Simulation summary

| crystal | symmetry | case | functional | remark | result |
|---|---|---|---|---|---|
| Zn5MgSe2Te4 | P3m1, No. 156 | neutral zinc vacancy (site 2 of 5), supercell size: 36 atoms, reference: pure elements | r²SCAN | - | defect formation energy 2.5 eV |
| alpha-YSF | P4/nmm | (100) surface, 9.3 Å film | PBEsol | - | surface energy 0.9 J/m2 |
| CuRbTe3 | C2/c, No. 15 | (0 0 1) face, slab thickness = 11.5 Å | PBEsol | - | work function 4.8 eV |
| InGa6P7 | R3 | neutral P-on-Ga antisite (site 1 of 2), 28-atom cell | r²SCAN | doubtful: the cell's symmetry or starting geometry may have kept it from a lower structure | mean outward shift of the defect site's first shell of neighbours 0.051 Å; largest shift of a host atom 0.167 Å |
| Rb4CsBr5 | Immm, No. 71 | (1 0 0) face, slab thickness = 9.8 Å | HSE06 | - | electron affinity 1.4 eV |
| Sn6Co4Y | I-42m, No. 121 | (0 0 1) face, slab thickness = 9.3 Å | r²SCAN | - | density of states within about 0.2 eV of the Fermi level 0.649 states/eV per atom |
| Ca2Cu3ZnGa4 | P-4m2 | Ge substituting for Ga (site 3 of 3), 1 in 16 | BEEF-vdW | doubtful: it includes the strain energy of another functional's geometry | substitution energy -0.2 eV |
| CuPd3O | Pm-3m, No. 221 | - | PBEsol | - | density of states within about 0.4 eV of the Fermi level 0.569 states/eV per atom |
| Sn2Cu | Pnma, No. 62 | (0 0 1) face, slab thickness = 17.6 Å | HSE06 | - | computed band gap 0.0 eV |
| SnSr2O4 | Cmce, No. 64 | (1 1 0) face, slab thickness = 13.0 Å | HISS | - | electron affinity 2.1 eV |
| Sr2Mn2SnO8 | C2/m | (110) surface, 10.4 Å film | PBEsol | - | surface energy 0.8 J/m2 |
| Zn2Au2Ti | Cmcm, No. 63 | (1 1 0) face, slab thickness = 8.2 Å | LDA | - | work function 4.6 eV |
| Al5Ti2 | C2/m, No. 12 | - | r²SCAN | - | density of states within about 0.2 eV of the Fermi level 0.544 states/eV per atom |
| VHfS2Se2 | - | two-dimensional structure | PBEsol | - | density of states within about 0.4 eV of the Fermi level 0.490 states/eV per atom; spin polarisation near the Fermi level 59.27 %; largest spin moment on one atom 0.990 μB |
| CoMn2Fe6 | R-3, No. 148 | - | PBEsol | - | energy of formation 0.1 eV/atom |
| VCa2O4 | Pbam, No. 55 | (0 1 0) face, slab thickness = 4.6 Å | r²SCAN | - | surface energy 1.6 J/m2 |
| chalcopyrite AlCuS2 | - | copper-site germanium, 1 in every 10 substituted | MACE-MPA-0+D3(BJ) (machine-learned potential) | - | substitution energy 2.2 eV |
| rock-salt SnTe | Fm-3m | Pt substituting for Sn, 1 in 16 | SevenNet-l3i5 (machine-learned potential) | - | substitution energy 1.1 eV |
| Y3RhPd2Sn3 | P-62m | (10-10) surface, 13.0 Å film | r²SCAN | - | surface energy 1.4 J/m2 |
| Os2Ba6N6O | R-3, No. 148 | - | r²SCAN | - | density of states within about 0.4 eV of the Fermi level 0.329 states/eV per atom; spin polarisation near the Fermi level 64.58 %; largest spin moment on one atom 0.459 μB |
| HgMnRb2Cl6 | R-3, No. 148 | (10-10) face, slab thickness = 8.4 Å | PBEsol | not the ground state | net moment 0.5 μB/atom |
| D019 SnTi3 | - | tin-site gallium, 1 in every 6 substituted | PBEsol | - | density of states within about 0.4 eV of the Fermi level 1.161 states/eV per atom |
| Sc3Te4 | C2/m, No. 12 | (1 1 0) face, slab thickness = 3.9 Å | HSE12 | - | density of states within about 0.2 eV of the Fermi level 0.553 states/eV per atom |
| ZnCd2Mg3S6 | P3m1, No. 156 | neutral interstitial hydrogen atom, supercell size: 48 atoms, reference: pure elements | r2SCAN+D4 | doubtful: it includes the strain energy of another functional's geometry | defect formation energy 2.4 eV |
| alpha-FeSO4 | Cmcm, No. 63 | neutral iron vacancy, supercell size: 36 atoms, reference: pure elements | r2SCAN+rVV10 | doubtful: it includes the strain energy of another functional's geometry | defect formation energy 1.3 eV |
| Ga3Pt2Rh10La6As9 | C2, No. 5 | middle dopant pair | optB88-vdW | doubtful: it includes the strain energy of another functional's geometry | interaction energy of the pair (negative for attraction) -0.184 eV |
| Pt2Si | P31m | Sn substituting for Pt (11-fold site), 1 in 18 | SCAN+rVV10 | - | density of states within about 0.4 eV of the Fermi level 0.241 states/eV per atom |
| Zn3Mg2S4Se | I-4m2, No. 119 | (1 0 0) face, slab thickness = 3.9 Å | PBEsol | - | ionization energy 6.1 eV |
| AuBi2As | - | (11-20) film, about 10 Å thick (on the ordered crystal's own axes), with Ag for the outermost Au | PBEsol | - | work function 4.2 eV |
| AlGa2NAs2 | Cm, No. 8 | (0 1 0) face, slab thickness = 5.6 Å | HSE06 | - | computed band gap 1.4 eV |
| Cu3AuPd2 | P4/mmm, No. 123 | (1 1 0) face, slab thickness = 4.3 Å | PBEsol | - | computed band gap 0.0 eV |
| Sc2CF2 | P-3m1 | sheet, 1 layer | LDA | - | ionization energy 5.4 eV |